DFT results

According to r²SCAN+U, Cu3Ni2Re2O12 in No. 201 has an energy lowering from the most stable collinear to a non-collinear spin structure of 0.6 meV per magnetic atom, a stabilisation energy of non-collinear magnetic order at fixed crystal structure of 0.6 meV per magnetic atom, a noncoplanar energy gain ΔE vs. the lowest collinear or coplanar spin arrangement of 0.0 meV per magnetic atom, an energy gain ΔE of the lowest spin order identified, collinear or noncollinear, vs. the candidate's own order of 0.6 meV per magnetic atom, a relative spin angle θ for the closest neighbors that are not collinear of 55 deg and a m_net per magnetic atom (spins free to rotate) of 0.00 μB.
According to r²SCAN+U, CuFe3O6 in No. 206 has an energy lowering from the most stable collinear to a non-collinear spin structure of 0.0 meV per magnetic atom, a stabilisation energy of non-collinear magnetic order at fixed crystal structure of 0.0 meV per magnetic atom, a noncoplanar energy gain ΔE vs. the lowest collinear or coplanar spin arrangement of 0.0 meV per magnetic atom, an energy gain ΔE of the lowest spin order identified, collinear or noncollinear, vs. the candidate's own order of 2.1 meV per magnetic atom, a m_net per magnetic atom (spins free to rotate) of 0.00 μB and a magnetisation with non-collinear order allowed of 0.00 T.
According to r²SCAN, MgMn3Al2Ge2 in No. 115 has an energy lowering from the most stable collinear to a non-collinear spin structure of 27.4 meV per magnetic atom, a stabilisation energy of non-collinear magnetic order at fixed crystal structure of 24.5 meV per magnetic atom, a noncoplanar energy gain ΔE vs. the lowest collinear or coplanar spin arrangement of 0.0 meV per magnetic atom, an energy gain ΔE of the lowest spin order identified, collinear or noncollinear, vs. the candidate's own order of 27.4 meV per magnetic atom, a relative spin angle θ for the closest neighbors that are not collinear of 101 deg and a m_net per magnetic atom (spins free to rotate) of 1.97 μB.
According to r²SCAN, Ag7Mg7Fe3AlO3F27 in No. 143 has an energy lowering from the most stable collinear to a non-collinear spin structure of 19.6 meV per magnetic atom, a stabilisation energy of non-collinear magnetic order at fixed crystal structure of 26.5 meV per magnetic atom, a noncoplanar energy gain ΔE vs. the lowest collinear or coplanar spin arrangement of 0.0 meV per magnetic atom, an energy gain ΔE of the lowest spin order identified, collinear or noncollinear, vs. the candidate's own order of 19.6 meV per magnetic atom, a relative spin angle θ for the closest neighbors that are not collinear of 120 deg and a m_net per magnetic atom (spins free to rotate) of 0.00 μB.